TiSi (space group Cmmm), +2.25% shear strain between [010] and [001] / DFT (LDA) (remark: without LO-TO splitting) / highest optical phonon frequency at Γ 371 cm^-1